Calculated properties

SiCl2I2 adsorbed on the Si-terminated Mo5Si3(110) surface | r2SCAN+rVV10//rev-vdW-DF2 (remark: the same calculation in rev-vdW-DF2 missed its lab check) | adsorption energy (negative if bound) -0.75 eV | formation energy (against HCl(g), SiH4(g), HI(g) and H2(g)) -3.74 eV